Q: What does vdW-DF-cx give for SnHfS4 (#12)?
A: The electronic DOS in a window of about ±0.4 eV centered on the Fermi energy is 0.104 states/eV per atom.

Q: What does TPSS give for TiCo6Ge4Si2 (P-6m2)?
A: The electronic DOS in a window of about ±0.4 eV centered on the Fermi energy is 0.676 states/eV per atom.

Q: What does GGA-PBEsol give for Mo4ZrHfN6 (#156)?
A: The electronic DOS in a window of about ±0.4 eV centered on the Fermi energy is 0.390 states/eV per atom.

Task: estimate the r²SCAN result for NbV2TiO8 (#6).
Answer: electronic DOS in a window of about ±0.4 eV centered on the Fermi energy 0.217 states/eV per atom, spin polarization near the Fermi level 96.59 % and largest local spin magnetic moment μ_spin 1.407 μ_B

Q: What does GGA-PBEsol give for TaNSe (#14) (+1.6% uniaxial strain along [010])?
A: The electronic DOS in a window of about ±0.4 eV centered on the Fermi energy is 0.136 states/eV per atom, the strain energy is 2.180 meV per atom and the uniaxial stress σ (positive in tension) is 3.203 GPa.

Q: What does DFT-LDA give for VW3S8 (#187) (-0.75% biaxial strain in the (0001) plane)?
A: The electronic DOS in a window of about ±0.4 eV centered on the Fermi energy is 0.206 states/eV per atom.

Task: estimate the GGA-PBE result for TiZr2N3 (#10).
Answer: electronic DOS in a window of about ±0.4 eV centered on the Fermi energy 0.379 states/eV per atom

Q: What does vdW-DF-C09 give for Ni4B3 (C2/c) (+2% biaxial strain in the (100) plane)?
A: The electronic DOS in a window of about ±0.4 eV centered on the Fermi energy is 0.432 states/eV per atom, the strain energy is 6.878 meV per atom and the half-trace of the in-plane stress tensor (compression negative) is 6.585 GPa.

Task: estimate the GGA-PBEsol result for tantalum diboride (#194) (remark: doubtful).
Answer: electronic DOS in a window of about ±0.4 eV centered on the Fermi energy 0.095 states/eV per atom

Q: What does DFT-LDA give for Al3Zr3C5 (#194) (+2% biaxial strain in the (0001) plane)?
A: The electronic DOS in a window of about ±0.4 eV centered on the Fermi energy is 0.101 states/eV per atom.

Q: What does r2SCAN+rVV10 give for Al6NbTa (#12) (C2/m order with 50% unlike pairs)?
A: The electronic DOS in a window of about ±0.4 eV centered on the Fermi energy is 0.133 states/eV per atom.

Q: What does r2SCAN+rVV10 give for WTa3S8 (#44) (+2.4% biaxial strain in the (010) plane) (remark: doubtful)?
A: The electronic DOS in a window of about ±0.4 eV centered on the Fermi energy is 0.489 states/eV per atom.